substitutional W on the Al sublattice at the Σ7 (321)/[-111] STGB in CsCl-type RuAl, solute coverage of one atom per 1.00 nm²; r²SCAN (remark: not checked against measurements); E_seg,min (from a substitutional site in bulk RuAl, negative if bound): 0.19 eV
manganese substituted for aluminum at the coincidence interface of RuAl(110) and oxygen-terminated alpha-quartz SiO2(0001), most open Al site substituted (one solute per 1.26 nm²), 10:6 commensurate cells, misorientation 0°, SiO2 strains 1.1% and -1%; r²SCAN (remark: not checked against measurements; an idealized interface, with no sites tried inside the SiO2; the partner has distorted; the host has moments that may be an artifact; the interface was relaxed in a higher electronic state); segregation energy E_seg (zero: solute substituting in bulk RuAl, negative: bound): 0.29 eV